Simulation summary

SevenNet-0 (machine-learned potential) predicts that In₆P₃AsSb₂ in Pm has a cell volume per atom of 30.1 Å³ per atom.
PBE+U gives FeWO₃F₂ in Cmcm a highest spin moment of any atom of 3.760 Bohr magnetons.
DFT-r2SCAN predicts that Pb₂HfTiS₆ in Pmm2 (remark: doubtful: it includes the strain energy of another functional's geometry) has an enthalpy of formation of -1.14 eV atom⁻¹.
GFN1-xTB (tight binding) gives Si7Ge4Sn3 in Cm (+1.2% biaxial strain in the (010) plane) a cell volume per atom of 24.8 Å³ per atom.
PET-OMat-S (machine-learned potential) predicts that In₂Al₂NAs₃ in R3m has a cell volume per atom of 23.0 Å³ per atom.
RPBE predicts that Li₂TaNbO₆ in R3 (remark: doubtful) has a conduction-band effective mass of 1.24 m₀.
B3LYP predicts that Mg₃Cd₄HgSe₈ in Pm (+1% biaxial strain in the (010) plane) has a calculated smallest valence-to-conduction band gap at the same k-point of 2.163 eV.
DFT-PBEsol gives auricupride (AuCu₃) (on the lattice of PdCu3) a density of states within about 0.2 eV of the Fermi energy of 0.266 states/eV per atom.
DFT-PBE predicts that TaNbS₅ in Amm2 (at 6 GPa) has a lattice constant a of 4.693 angstrom, a unit-cell parameter b of 4.818 angstrom, a c lattice constant of 14.22 angstrom, a calculated density of 4.484 g/cm³, an average nearest-neighbor distance of 2.350 angstrom and a shortest S nearest-neighbour distance of 2.307 angstrom.
PET-OMat-S (machine-learned potential) predicts that Ti₂HfCN₂ in Immm (-2.4% biaxial strain in the (100) plane) has a strain energy per atom of 20.14 meV/atom and an average of the two in-plane principal stresses (tension taken as positive) of -13.11 GPa.
DFT (LDA) predicts that Ge2SiN4 in Cc (-1% uniaxial strain along [010]) has a conduction-band effective mass of 0.34 m₀.
GW (G0W0 from PBEsol) gives B3 aluminum phosphide a calculated band-gap energy of 2.32 eV. As measured, it has a band gap of 2.45 eV (zincblende, 298 K, indirect).
DFT-PBE predicts that a sheet of Zr2S2SeTe (+1.5% biaxial strain in its plane) has an average nearest-neighbor distance of 2.656 angstrom, a vertical distance between the top and bottom atoms of 3.237 angstrom, a shortest Zr nearest-neighbour distance of 2.561 angstrom and a first-shell Zr bond distance (max.) of 2.945 angstrom.
PET-OMAD-S+D3(BJ) (machine-learned potential) predicts that Ga₂TeSe in P3̄m1 has a K_0 of 37 GPa.
rigid-ion Morse (force field) predicts that ZrGeSi2O8 in P3m1 has a cell volume per atom of 21.4 Å³ per atom.
DFT-PBEsol gives CuNi in P6̄m2 (remark: doubtful) a density of states within about 0.2 eV of the Fermi energy of 0.897 states/eV per atom, a spin polarization around the Fermi energy of -15.78 % and a highest spin moment of any atom of 0.114 Bohr magnetons.